{"formula": "L12 TiIr3", "sg": "Pm-3m", "xc": "DFT (r2SCAN)", "magnetic moment [μB per atom]": 0.00}